Simulation summary

## Zr2GaN (R-3m)
PBEsol results
compression modulus: 154 GPa